B3LYP-D4/C-PCM with no outer waters gives [Cu(C6H5O)(H2O)5]⁺(aq) (octahedral, doublet, ligand bound by 1 phenolic O; ligand, in any protonation state: phenolate) a d(O–H) of the most positively charged hydrogen of 0.972 Å, a zero-point energy of 563.5 kJ/mol and a number of atoms coordinated to Cu of 6.
B3LYP-D4/C-PCM with no outer waters gives [Co(C3H6NO2)(H2O)4]⁺(aq) (octahedral, quartet, ligand bound by 1 amine N and 1 carboxyl O; ligand, in any protonation state: L-alaninate) a d(O–H) of the most positively charged hydrogen of 0.971 Å, a zero-point energy of 512.4 kJ/mol and a number of atoms coordinated to Co of 6.
B3LYP-D4/C-PCM with no outer waters predicts that the aqueous [Co(P2O7)(H2O)4]²⁻ ion (octahedral, quartet, ligand bound by 2 phosphoryl O; ligand, in any protonation state: pyrophosphate) has a d(O–H) of the most positively charged hydrogen of 0.971 Å, a zero-point energy of 338.2 kJ/mol and a number of atoms coordinated to Co of 6.
B3LYP-D4/C-PCM with no outer waters gives [Fe(C2O4)(OH)(H2O)3](aq) (octahedral, sextet, ligand bound by 2 carboxyl O; ligand, in any protonation state: oxalate) a d(O–H) of the most positively charged hydrogen of 0.972 Å, a zero-point energy of 294.3 kJ/mol and a number of atoms coordinated to Fe of 6.
B3LYP-D4/C-PCM with no outer waters predicts that aqueous [Zr(O2)(OH)3(H2O)]⁻ (roughly trigonal prismatic, singlet, ligand bound by 2 O; ligand, in any protonation state: peroxide) has a d(O–H) of the most positively charged hydrogen of 0.971 Å, a zero-point energy of 171.0 kJ/mol and a number of atoms coordinated to Zr of 6.
B3LYP-D4/C-PCM with no outer waters predicts that aqueous [Cr(NH3)2(H2O)4]³⁺ (octahedral, quartet) has a d(O–H) of the most positively charged hydrogen of 0.975 Å, a zero-point energy of 472.1 kJ/mol and a number of atoms coordinated to Cr of 6.
B3LYP-D4/C-PCM with no outer waters predicts that the aqueous [WO2(C3H2O4)(OH)2]²⁻ ion (distorted octahedral, singlet, ligand bound by 2 carboxyl O; ligand, in any protonation state: malonate) has a d(O–H) of the most positively charged hydrogen of 0.969 Å, a zero-point energy of 228.3 kJ/mol and a number of atoms coordinated to W of 6.
B3LYP-D4/C-PCM with no outer waters predicts that the aqueous [CrO2F3(OH)]²⁻ ion (distorted octahedron, spin multiplicity 1) has a d(O–H) of the most positively charged hydrogen of 0.973 Å, a zero-point energy of 66.2 kJ/mol and a number of atoms coordinated to Cr of 6.
B3LYP-D4/C-PCM with no outer waters predicts that the aqueous [CrF2(OH)3(H2O)]²⁻ ion (octahedral, S = 3/2) has a d(O–H) of the most positively charged hydrogen of 0.971 Å, a zero-point energy of 171.0 kJ/mol and a number of atoms coordinated to Cr of 6.
B3LYP-D4/C-PCM with no outer waters gives [Pb(NO3)(OH)(H2O)2](aq) (roughly square pyramidal, singlet, ligand bound by 2 O; ligand, in any protonation state: nitrate) a d(O–H) of the most positively charged hydrogen of 0.972 Å, a zero-point energy of 192.3 kJ/mol and a number of atoms coordinated to Pb of 5.
B3LYP-D4/C-PCM with no outer waters gives [In(C2H4NO2)(OH)(H2O)3]⁺(aq) (distorted octahedral, singlet, ligand bound by 1 amine N and 1 carboxyl O; ligand, in any protonation state: glycinate) a d(O–H) of the most positively charged hydrogen of 0.973 Å, a zero-point energy of 408.9 kJ/mol and a number of atoms coordinated to In of 6.
B3LYP-D4/C-PCM with no outer waters predicts that aqueous [Fe(C3H3O4)(H2O)5]²⁺ (octahedral, sextet, ligand bound by 1 carboxyl O, protonated at carboxyl O; ligand, in any protonation state: malonate) has a d(O–H) of the most positively charged hydrogen of 0.973 Å, a zero-point energy of 502.3 kJ/mol and a number of atoms coordinated to Fe of 6.
B3LYP-D4/C-PCM with no outer waters predicts that [TiO(C2H3O2)(OH)2(H2O)2]− in water (distorted octahedral, singlet, ligand bound by 1 carboxyl O; ligand, in any protonation state: acetate) has a d(O–H) of the most positively charged hydrogen of 0.970 Å, a zero-point energy of 337.0 kJ/mol and a number of atoms coordinated to Ti of 6.
B3LYP-D4/C-PCM with no outer waters predicts that [MoCl(OH)(H2O)4]⁺(aq) (octahedral, S = 3/2) has a d(O–H) of the most positively charged hydrogen of 0.973 Å, a zero-point energy of 293.9 kJ/mol and a number of atoms coordinated to Mo of 6.
B3LYP-D4/C-PCM with no outer waters predicts that [TeCl(OH)3(H2O)2](aq) (distorted octahedron, spin multiplicity 1) has a d(O–H) of the most positively charged hydrogen of 0.971 Å, a zero-point energy of 228.3 kJ/mol and a number of atoms coordinated to Te of 6.
B3LYP-D4/C-PCM with no outer waters predicts that aqueous [Pb(H2PO4)(H2O)4]⁺ (roughly square pyramidal, singlet, ligand bound by 1 phosphoryl O, protonated at phosphoryl O ×2; ligand, in any protonation state: phosphate) has a d(O–H) of the most positively charged hydrogen of 0.973 Å, a zero-point energy of 351.4 kJ/mol and a number of atoms coordinated to Pb of 5.